{"formula": "InBi₄Se₇", "sg": "P3̄m1, #164", "case": "point defect Inᵢ⁰, 36 atoms per supercell", "xc": "r2SCAN+SOC", "N(E) within ~0.4 eV of E_F [states/eV per atom]": 0.283}
{"formula": "TaNbMo₂S₈", "sg": "Pmm2, #25", "case": "point defect Bi_Nb, site fraction 1/4", "xc": "DFT-r2SCAN", "N(E) within ~0.4 eV of E_F [states/eV per atom]": 0.213}
{"formula": "NiSn₂", "sg": "Fm3̄m, #225", "case": "point defect v_Sn⁰, 24 atoms per supercell", "xc": "WC", "remark": "doubtful", "N(E) within ~0.4 eV of E_F [states/eV per atom]": 0.453}
{"formula": "Y₃As₂Bi", "sg": "P3̄m1, #164", "case": "point defect v_Bi⁰, 24 atoms per supercell", "xc": "DFT-HSE06", "N(E) within ~0.4 eV of E_F [states/eV per atom]": 0.241}
{"formula": "CuSn₂", "sg": "Fm3̄m, #225", "case": "point defect Pb_Sn, site fraction 1/16", "xc": "DFT-HSE06", "remark": "doubtful", "N(E) within ~0.4 eV of E_F [states/eV per atom]": 0.422}
{"formula": "Fe₆GaSi", "sg": "P4/mmm, #123", "case": "point defect Os_Fe (site 2 of 3), doped with 4.17% osmium", "xc": "DFT-PBEsol", "N(E) within ~0.4 eV of E_F [states/eV per atom]": 1.010, "spin polarization near the Fermi level [%]": 5.23, "net magnetic moment of the simulation cell (spin only) [μB]": 40.24, "largest local spin magnetic moment μ_spin [μB]": 2.563}
{"formula": "LaCr₂Si₂C", "sg": "P4/mmm, #123", "xc": "DFT-r2SCAN", "N(E) within ~0.4 eV of E_F [states/eV per atom]": 0.520, "spin polarization near the Fermi level [%]": -4.56, "largest local spin magnetic moment μ_spin [μB]": 1.422}
{"formula": "ZrCu₃", "sg": "C2/m, #12", "case": "point defect Cu_Zr⁰ (20-fold site), 36 atoms per supercell", "xc": "DFT-HSE06", "N(E) within ~0.4 eV of E_F [states/eV per atom]": 0.605}
{"formula": "Ru₄IrNiAl₆", "sg": "P4mm, #99", "case": "point defect v_Ru⁰ (site 4 of 4), 48 atoms per supercell", "xc": "optPBE-vdW", "N(E) within ~0.4 eV of E_F [states/eV per atom]": 0.517}
{"formula": "Ti₄IrCo", "sg": "P4/mmm, #123", "xc": "HLE17", "N(E) within ~0.4 eV of E_F [states/eV per atom]": 0.802, "spin polarization near the Fermi level [%]": 8.11, "largest local spin magnetic moment μ_spin [μB]": 1.287}
{"formula": "InBi", "sg": "P4/nmm, #129", "case": "point defect Si_Bi, doped with 25% silicon", "xc": "AM05", "N(E) within ~0.4 eV of E_F [states/eV per atom]": 0.471}
{"formula": "Ba₆Ag₅Ga", "sg": "C2/m, #12", "case": "point defect In_Ag (site 3 of 3), site fraction 1/10", "xc": "DFT-PBEsol", "N(E) within ~0.4 eV of E_F [states/eV per atom]": 0.755}
{"formula": "Ta₂Mo", "sg": "P3̄m1, #164", "case": "point defect Cᵢ⁰, 36 atoms per supercell", "xc": "DFT-HSE06", "N(E) within ~0.4 eV of E_F [states/eV per atom]": 0.710}
{"formula": "TiMo₅PtAl", "sg": "Pmm2, #25", "case": "point defect v_Pt⁰, 32 atoms per supercell", "xc": "DFT-PBEsol", "N(E) within ~0.4 eV of E_F [states/eV per atom]": 0.936}
{"formula": "Hf₃Co₄Ge₄", "sg": "Immm, #71", "case": "point defect Cᵢ⁰, 33 atoms per supercell", "xc": "DFT-PBEsol", "N(E) within ~0.4 eV of E_F [states/eV per atom]": 0.625}
{"formula": "Ca2Ir2InSn3", "sg": "Cm", "case": "neutral Sn interstitial, 32-atom cell", "xc": "optPBE-vdW", "N(E) within ~0.4 eV of E_F [states/eV per atom]": 0.372}
{"formula": "TiMo₂Al₈", "sg": "Cm, #8", "case": "point defect Ta_Ti, site fraction 1/5", "xc": "TM", "N(E) within ~0.4 eV of E_F [states/eV per atom]": 0.412}
{"formula": "Hf₆TiC₅N₂", "sg": "Cm, #8", "case": "point defect v_Hf⁰ (site 6 of 6), 42 atoms per supercell", "xc": "DFT-r2SCAN", "N(E) within ~0.4 eV of E_F [states/eV per atom]": 0.155}
{"formula": "VFe₂Pt₃", "sg": "P4/mmm, #123", "xc": "DFT-PBEsol", "N(E) within ~0.4 eV of E_F [states/eV per atom]": 0.824, "spin polarization near the Fermi level [%]": -15.80, "largest local spin magnetic moment μ_spin [μB]": 2.822}
{"formula": "YPdGa₂", "sg": "Cmcm, #63", "xc": "DFT-PBEsol", "N(E) within ~0.4 eV of E_F [states/eV per atom]": 0.425}
{"formula": "YZr₁₁", "sg": "P6/mmm, #191", "xc": "DFT (LDA)", "N(E) within ~0.4 eV of E_F [states/eV per atom]": 1.326}
{"formula": "TaCo₂", "sg": "Fd3̄m, #227", "case": "point defect Mn_Ta, doped with 25% manganese", "xc": "DFT-r2SCAN", "N(E) within ~0.4 eV of E_F [states/eV per atom]": 0.962, "spin polarization near the Fermi level [%]": -17.54, "net magnetic moment of the simulation cell (spin only) [μB]": 14.81, "largest local spin magnetic moment μ_spin [μB]": 3.605}
{"formula": "ZrTiSn₂S₈", "sg": "P2/m, #10", "xc": "optB88-vdW", "N(E) within ~0.4 eV of E_F [states/eV per atom]": 0.196}
{"formula": "ScZrS", "sg": "P4/nmm", "case": "Mo substituting for Sc, 1 in 8", "xc": "DFT-r2SCAN", "N(E) within ~0.4 eV of E_F [states/eV per atom]": 0.753}